Simulation summary

clean Cu(111), surface Cu atom (bonded to 9 Cu, and to Zr of the adsorbate; 0.3 Å below the adsorbate-free surface's top heavy atom) beside intact adsorbed ZrCl4, adsorbed at a surface density of 1.14 × 10¹⁴ per cm² by r2SCAN on r2SCAN+rVV10 geometries => Bader charge of Cu (ground state) -0.39 e, Bader charge of Cu (with the core hole, counting its charge) 0.06 e
gas-phase dissociative ionization e⁻ + CuF(dmap) → Cu(dmap)⁺ + F + 2 e⁻, dmap: 1-dimethylamino-2-propoxo by ωB97M-V//ωB97X-D3(BJ) (remark: not checked against measurements) => thermochemical threshold energy at 0 K 11.53 eV
4H-SiC, rhodium on the silicon site, polytype 4H, site Si_h, q = +1, N_def = 1E20 cm^-3, carrier scattering excluded, direction-averaged by HSE06 (partly with r2SCAN force constants) + T-matrix and Boltzmann transport (remark: the same calculation in r2SCAN missed its lab check on dopants that give free carriers; from a small supercell, whose images affect the defect strongly) => lattice thermal conductivity at 300 K (with only the defect's mass change) 192 W/(m K)
amorphous InGaZnO4 (cooled at 3 K/ps), In atom (bonded to 6 O at 2.09 to 2.38 Å), defect-free, quenched sample 4 by r²SCAN (remark: such values missed their lab check, which had only other elements; a learned potential made the glass) => quadrupole coupling C_Q of ¹¹⁵In -233 MHz, field-gradient asymmetry η 0.81